Computed values

an extra O atom in amorphous TaC, in one cell, at the most stable site, with nearby atoms Ta 2.03, Ta 2.12, Ta 2.12, Ta 2.36 Å away
functional: DFT-r2SCAN
remark: a learned potential made the glass
vibrational frequency of O in the fixed host (lowest of three modes): 343 cm⁻¹
vibrational frequency of O in the fixed host (middle of three modes): 446 cm⁻¹
vibrational frequency of O in the fixed host (highest of three modes): 552 cm⁻¹

interstitially dissolved oxygen just under the stepped (10-15) face of ruthenium, 1.0 O/nm², most stable site at depth ≤ 2.15 Å
functional: rev-vdW-DF2
vibrational frequency of O in the fixed host (lowest of three modes): 225 cm⁻¹
vibrational frequency of O in the fixed host (middle of three modes): 564 cm⁻¹
vibrational frequency of O in the fixed host (highest of three modes): 618 cm⁻¹

subsurface interstitial O under the ferromagnetic Co(0001) surface, 2.1 O atoms/nm², most stable site up to 2.15 Å deep
functional: rev-vdW-DF2
vibrational frequency of O in the fixed host (lowest of three modes): 351 cm⁻¹
vibrational frequency of O in the fixed host (middle of three modes): 492 cm⁻¹
vibrational frequency of O in the fixed host (highest of three modes): 495 cm⁻¹

transition state for diffusion of O into the Al-terminated θ-CuAl2(001) surface, θ_O = 5.5 nm⁻² (4 atoms/cell), least-bound adatom between its lowest on-surface minimum and its lowest subsurface minimum at depth ≤ 2.15 Å, rest of the adlayer still adsorbed
functional: rev-vdW-DF2
vibrational frequency of O in the fixed host (lower of two modes across the path): 387 cm⁻¹
vibrational frequency of O in the fixed host (higher of two modes across the path): 579 cm⁻¹

interstitial O in the W(110) subsurface, 1.8 O nm⁻², minimum-energy site for 2.15 Å ≤ depth ≤ 4.3 Å
functional: rev-vdW-DF2
vibrational frequency of O in the fixed host (lowest of three modes): 389 cm⁻¹
vibrational frequency of O in the fixed host (middle of three modes): 585 cm⁻¹
vibrational frequency of O in the fixed host (highest of three modes): 782 cm⁻¹

transition-state structure for O diffusing into the Rh(100) slab, the most weakly bound atom of an adsorbed layer of 10.4 O atoms/nm² (6 per cell), with the others left on the surface, between its most stable site up to 2.15 Å deep and that 2.15 to 4.3 Å deep
functional: rev-vdW-DF2
remark: the layer reconstructs the surface, and other reconstructions may be lower
vibrational frequency of O in the fixed host (lower of two modes across the path): 342 cm⁻¹
vibrational frequency of O in the fixed host (higher of two modes across the path): 533 cm⁻¹

added oxygen atom in amorphous WSi2, one simulation box, in the deepest energy well, surrounded by Si at 1.76, 1.77 and 1.77 Å
functional: DFT-r2SCAN
remark: a learned potential made the glass
vibrational frequency of O in the fixed host (lowest of three modes): 295 cm⁻¹
vibrational frequency of O in the fixed host (middle of three modes): 562 cm⁻¹
vibrational frequency of O in the fixed host (highest of three modes): 617 cm⁻¹